Computed values

| Compound | Symmetry | Theory | Volume [Å^3/atom] |
|---|---|---|---|
| cubic RbAt | Fm-3m, cubic | r²SCAN+rVV10 | 52.1 |
| cubic SrBi3 | Pm-3m, cubic | r2SCAN | 32.2 |
| cubic Ca2CdIn | Fm-3m, cubic | r2SCAN | 28.0 |
| monoclinic AgSnP2Se6 | C2, monoclinic | r²SCAN+rVV10 | 25.3 |